Calculated properties

formula	symmetry	case	method	remark	result	experiment
CuPt-ordered In2PAs	R3m	-	r²SCAN	-	unit-cell parameter a 4.247 Å; length of lattice vector c 20.81 Å; density ρ 5.142 g/cm³; nearest-neighbor distance averaged over all atoms 2.580 Å; minimum atomic pair distance r_min 2.559 Å	-
Hf2ZrSe6	R-3	-	PBE+D3(BJ)	-	unit-cell parameter a 6.449 Å; length of lattice vector c 18.21 Å	-
SiC	R3m	Al substituting for Si, under -1% of biaxial strain in the (111) plane, 1 in 16	GGA-PBE	-	unit-cell parameter a 3.065 Å; length of lattice vector c 7.640 Å; ⟨dNN⟩ (dopant site, 4-fold coordination) 1.976 Å; ΔV/V (per-atom volumes) 0.512 %	-
Co3Cu3Cd2N2	P-4m2	-	GGA-PBE	-	unit-cell parameter a 3.893 Å; length of lattice vector c 7.848 Å	-
TiPtSi2	-	film, in (010) orientation,, ca. 9 Å thick, in the ordered crystal's own setting	GGA-PBE	-	unit-cell parameter a 3.842 Å; unit-cell edge length b 6.663 Å; nearest-neighbor distance averaged over all atoms 2.420 Å; thickness excluding van der Waals radii 8.819 Å	-
monoclinic barium bismuthate	C2/m	N_O (3-fold site), dopant: N, 8.33%	r²SCAN	-	unit-cell parameter a 10.60 Å; unit-cell edge length b 6.148 Å; length of lattice vector c 6.206 Å; ⟨dNN⟩ (dopant site, 2-fold coordination) 2.136 Å; ΔV/V (per-atom volumes) -1.269 %	-
triclinic MgH4As2O8	P-1	-	GGA-PBE	-	unit-cell parameter a 5.535 Å; unit-cell edge length b 8.450 Å; length of lattice vector c 9.084 Å	-
orthorhombic In2GaAlSb4	Pmm2	-	GGA-PBE	-	unit-cell parameter a 4.545 Å; unit-cell edge length b 9.089 Å; length of lattice vector c 6.434 Å	-
monoclinic Se (selenium)	C2	-	PBE+D3(BJ)	-	unit-cell parameter a 7.042 Å; unit-cell edge length b 4.070 Å; length of lattice vector c 5.128 Å; density ρ 5.353 g/cm³; nearest-neighbor distance averaged over all atoms 2.441 Å; average nearest-neighbor distance around Se (CN = 2) 2.441 Å	Se (grey, P3121): density = 4810 kg/m³, or 4.81 g/cm³
tetragonal LiFeAs (lithium iron arsenide)	P4/nmm	Cd_Li, site fraction 1/8	GGA-PBE	doubtful	unit-cell parameter a 3.805 Å; length of lattice vector c 6.187 Å; ⟨dNN⟩ (dopant site, 9-fold coordination) 2.849 Å; ΔV/V (per-atom volumes) 2.431 %	-
tetragonal SnSiC2	P-4m2	N_C, dopant: N, 6.25%	GGA-PBEsol	-	unit-cell parameter a 3.288 Å; length of lattice vector c 4.747 Å; ⟨dNN⟩ (dopant site, 4-fold coordination) 2.061 Å; ΔV/V (per-atom volumes) -0.388 %	-
orthorhombic Li4MoCrO8	Amm2	-	GGA-PBEsol	-	unit-cell parameter a 6.291 Å; unit-cell edge length b 5.807 Å; length of lattice vector c 8.540 Å	-